Simulation summary

1. tungsten mononitride in Pm-3m, argon trapped by the tungsten vacancy, Ar with 3 W and 7 N neighbors, host N shifted to off-lattice positions: RPBE on rescaled r²SCAN geometries (remark: not checked against measurements; the lowest interstitial has a host atom off its site, which may take a high barrier to reach; in the undisturbed crystal it would dissolve less, bind to vacancies much more strongly and perhaps move faster; the small cell strains the interstitial, raising its energy) E_b of interstitial Ar to the vacancy (no ZPE, E_b > 0 for attraction) 5.56 eV, energy released when the vacancy captures an interstitial Ar atom (positive if exothermic, with r²SCAN zero-point correction) 5.56 eV
2. rhodium aluminide in Pm-3m, argon trapped by the aluminum vacancy, Ar with 8 Rh and 6 Al neighbors: r2SCAN (remark: not checked against measurements; the small cell strains the interstitial, raising its energy) E_b of interstitial Ar to the vacancy (no ZPE, E_b > 0 for attraction) 7.06 eV, E_b of interstitial Ar to the vacancy (with ZPE, E_b > 0 for attraction) 7.07 eV